| Crystal | Symmetry | Method | Remark | Result |
|---|---|---|---|---|
| hcp zinc | - | PBEsol + Boltzmann transport | - | phonon-limited resistivity at 673 K (along a) 12.1 μΩ cm; phonon-limited resistivity at 673 K (along c) 13.5 μΩ cm; phonon-limited resistivity at 673 K (averaged over directions) 12.5 μΩ cm |
| TaPd2 | Immm | PBEsol + Boltzmann transport | the same calculation in r2SCAN missed its lab check | phonon-limited resistivity at 673 K (along a) 25.2 μΩ cm; phonon-limited resistivity at 673 K (along b) 24.8 μΩ cm; phonon-limited resistivity at 673 K (along c) 62.6 μΩ cm; phonon-limited resistivity at 673 K (averaged over directions) 31.3 μΩ cm |
| AlB2-type tantalum diboride | #191 | RPBE + Boltzmann transport | the same calculation in r2SCAN missed its lab check | phonon-limited resistivity at 673 K (along a) 31.6 μΩ cm; phonon-limited resistivity at 673 K (along c) 30.8 μΩ cm; phonon-limited resistivity at 673 K (averaged over directions) 31.3 μΩ cm |
| 9R metallic lithium | #166 | r2SCAN + Boltzmann transport | - | phonon-limited resistivity at 673 K (along a) 21.7 μΩ cm; phonon-limited resistivity at 673 K (along c) 20.6 μΩ cm; phonon-limited resistivity at 673 K (averaged over directions) 21.3 μΩ cm |